First-principles data

Crystal; Space group; System; Functional; Remark; Result; observed
TaO; R-3m; -; AM05; -; min. optical phonon freq. at Γ (imag. as negative) 171.4 cm⁻¹; -
rhombohedral bismuth; R-3m, rhombohedral; +3% uniaxial strain along [1-100]; LDA; "doubtful: it relaxed to a cell whose proportions differ from the given one's by over 8%; without LO-TO splitting"; highest phonon wavenumber at q = 0 (without LO–TO splitting) 98 cm⁻¹; unstrained Bi (rhombohedral, R-3m): highest zone-centre phonon 100 cm⁻¹ (inelastic neutron scattering)
CsLiCdTe2; I-4m2, tetragonal; -; TM; -; mean atomic volume 32.8 Å³ per atom; -
Cs3Li2I5; Imm2, orthorhombic; -; AM05; doubtful: it relaxed to a cell whose proportions differ from the given one's by over 8%; enthalpy of formation -1.64 eV atom⁻¹; -